Calculated properties

DFT (PBEsol) run on H2Cd2SiO5 (space group Imm2) finished: electron effective mass = 0.39 electron masses
DFT-LDA run on palladium thiophosphate (space group P-3m1), (0001) biaxial strain, ε = -1.5% finished: electron effective mass = 0.99 electron masses